Simulation summary

crystal	symmetry	theory	remark	electronic part of the thermal conductivity at 300 K derived from the electrical resistivity via the W–F law [W m⁻¹ K⁻¹]	bulk modulus divided by modulus of rigidity	speed of longitudinal sound waves [km s⁻¹]	transverse elastic wave velocity v$_t$ [km s⁻¹]	average sound speed v$_{avg}$ [km s⁻¹]	Debye temperature T$_D$ [K]	κ$_{ph}$,min [W m⁻¹ K⁻¹]
hexagonal InCu$_5$	P$\bar{6}$2m	DFT-r2SCAN	metallic, and in good metals electrons carry most of the heat	160	3.66	4.48	2.00	2.26	286	0.85
tetragonal TlPd$_5$As	P4/mmm	DFT-r2SCAN	metallic, and in good metals electrons carry most of the heat	51	2.87	4.37	2.13	2.39	280	0.74
ScZr2PdCu2Al3	Amm2	DFT-r2SCAN	metallic, and in good metals electrons carry most of the heat	16	2.00	5.98	3.28	3.65	424	1.1
Nb2PdAl3	P63/mmc	DFT-r2SCAN	metallic, and in good metals electrons carry most of the heat	43	1.56	6.87	4.04	4.48	533	1.3